Computed values

Calculations on Ag₂CaSn (#225) with r2SCAN yield a partial DOS of Ca 3d states at EF per eV and Ca atom of 0.29, a partial DOS of Ag 4d states at EF per eV and Ag atom of 0.029, a partial DOS of Sn 5s states at EF per eV and Sn atom of 0.019 and a partial DOS of Sn 5p states at EF per eV and Sn atom of 0.28.
With r2SCAN, we obtain for PtTi (#11) a partial DOS of Ti 3d states at EF per eV and Ti atom of 0.86 and a partial DOS of Pt 5d states at EF per eV and Pt atom of 0.18.
With r2SCAN, we obtain for Ge₃MgNi₄Sr₂ (#115) a partial DOS of Sr 4d states at EF per eV and Sr atom of 0.49, a partial DOS of Ni 3d states at EF per eV and Ni atom of 0.71, a partial DOS of Ge 4s states at EF per eV and Ge atom of 0.038 and a partial DOS of Ge 4p states at EF per eV and Ge atom of 0.64.
Calculations on InMg₅ (#8) with r2SCAN yield a partial DOS of In 5s states at EF per eV and In atom of 0.11 and a partial DOS of In 5p states at EF per eV and In atom of 0.39.
With r2SCAN, we obtain for ordered Sr₀.₂₅Ca₀.₇₅Zn (#123) a partial DOS of Sr 4d states at EF per eV and Sr atom of 0.84, a partial DOS of Ca 3d states at EF per eV and Ca atom of 0.61 and a partial DOS of Zn 3d states at EF per eV and Zn atom of 0.005.
With r2SCAN, we obtain for SrCaAuSi3 (Fmmm) a partial DOS of Sr 4d states at EF per eV and Sr atom of 0.14, a partial DOS of Ca 3d states at EF per eV and Ca atom of 0.15, a partial DOS of Au 5d states at EF per eV and Au atom of 0.024 and a partial DOS of Si 3p states at EF per eV and Si atom of 0.11.
With r2SCAN, we obtain for La3Fe7B2 (R-3m) a partial DOS of La 5d states at EF per eV and La atom of 0.47, a partial DOS of La 4f states at EF per eV and La atom of 0.085, a partial DOS of Fe 3d states at EF per eV and Fe atom of 0.59 and a partial DOS of B 2p states at EF per eV and B atom of 0.13.
Calculations on BO₄V₂ (#14) with r2SCAN+U yield a partial DOS of V 3d states at EF per eV and V atom of 1.08, a partial DOS of B 2p states at EF per eV and B atom of 0.019 and a partial DOS of O 2p states at EF per eV and O atom of 0.070.
With r2SCAN, we obtain for G-phase Co₁₆Si₇Zr₆ a partial DOS of Zr 4d states at EF per eV and Zr atom of 0.39, a partial DOS of Co 3d states at EF per eV and Co atom of 0.44 and a partial DOS of Si 3p states at EF per eV and Si atom of 0.20.
With r2SCAN, we obtain for Ag₃BaSi (#129) a partial DOS of Ba 5d states at EF per eV and Ba atom of 0.86, a partial DOS of Ag 4d states at EF per eV and Ag atom of 0.032 and a partial DOS of Si 3p states at EF per eV and Si atom of 0.25.
With r2SCAN, we obtain for N₆Ru₂Sr₅ (#15) a partial DOS of Sr 4d states at EF per eV and Sr atom of 0.26, a partial DOS of Ru 4d states at EF per eV and Ru atom of 1.18 and a partial DOS of N 2p states at EF per eV and N atom of 0.27.
With r2SCAN, we obtain for CeNiSn₃ (#65) a partial DOS of Ce 5d states at EF per eV and Ce atom of 0.52, a partial DOS of Ce 4f states at EF per eV and Ce atom of 0.32, a partial DOS of Ni 3d states at EF per eV and Ni atom of 0.33, a partial DOS of Sn 5s states at EF per eV and Sn atom of 0.020 and a partial DOS of Sn 5p states at EF per eV and Sn atom of 0.16.
With r2SCAN, we obtain for S₃Y₆Zn₂ (#12) a partial DOS of Y 4d states at EF per eV and Y atom of 0.90, a partial DOS of Zn 3d states at EF per eV and Zn atom of 0.017 and a partial DOS of S 3p states at EF per eV and S atom of 0.060.
Calculations on AsP₂Pd₈ (#8) with r2SCAN yield a partial DOS of Pd 4d states at EF per eV and Pd atom of 0.28, a partial DOS of As 4s states at EF per eV and As atom of 0.090, a partial DOS of As 4p states at EF per eV and As atom of 0.56 and a partial DOS of P 3p states at EF per eV and P atom of 0.34.
With r2SCAN, we obtain for O₅PTe (#62) a partial DOS of P 3p states at EF per eV and P atom of 0.013, a partial DOS of Te 5s states at EF per eV and Te atom of 0.20, a partial DOS of Te 5p states at EF per eV and Te atom of 0.035 and a partial DOS of O 2p states at EF per eV and O atom of 0.061.
Calculations on NiPd₂ (#139) with r2SCAN yield a partial DOS of Ni 3d states at EF per eV and Ni atom of 1.24 and a partial DOS of Pd 4d states at EF per eV and Pd atom of 0.51.
With r2SCAN, we obtain for NiRu₂Ta₃ (#65) a partial DOS of Ta 5d states at EF per eV and Ta atom of 0.58, a partial DOS of Ni 3d states at EF per eV and Ni atom of 0.53 and a partial DOS of Ru 4d states at EF per eV and Ru atom of 0.34.
Calculations on CHf₄N₃ (#166) with r2SCAN yield a partial DOS of Hf 5d states at EF per eV and Hf atom of 0.41, a partial DOS of C 2p states at EF per eV and C atom of 0.090 and a partial DOS of N 2p states at EF per eV and N atom of 0.10.
Calculations on B2 MgTl (Pm-3m) with r2SCAN yield a partial DOS of Tl 6s states at EF per eV and Tl atom of 0.098 and a partial DOS of Tl 6p states at EF per eV and Tl atom of 0.48.
With r2SCAN, we obtain for CrPt6Al (P4/mmm) a partial DOS of Cr 3d states at EF per eV and Cr atom of 2.03, a partial DOS of Pt 5d states at EF per eV and Pt atom of 0.99 and a partial DOS of Al 3p states at EF per eV and Al atom of 0.12.
Calculations on Zr8O3N2 (C2/m) with r2SCAN yield a partial DOS of Zr 4d states at EF per eV and Zr atom of 0.41, a partial DOS of O 2p states at EF per eV and O atom of 0.047 and a partial DOS of N 2p states at EF per eV and N atom of 0.070.
With r2SCAN, we obtain for Ag₉Ca₃In₂ (#71) a partial DOS of Ca 3d states at EF per eV and Ca atom of 0.37, a partial DOS of Ag 4d states at EF per eV and Ag atom of 0.040, a partial DOS of In 5s states at EF per eV and In atom of 0.069 and a partial DOS of In 5p states at EF per eV and In atom of 0.83.
Calculations on Co4Zn9 (I-43m) with r2SCAN yield a partial DOS of Co 3d states at EF per eV and Co atom of 0.83 and a partial DOS of Zn 3d states at EF per eV and Zn atom of 0.007.
With r2SCAN, we obtain for CoNi4Pt3 (C2/m) a partial DOS of Co 3d states at EF per eV and Co atom of 0.80, a partial DOS of Ni 3d states at EF per eV and Ni atom of 0.73 and a partial DOS of Pt 5d states at EF per eV and Pt atom of 0.46.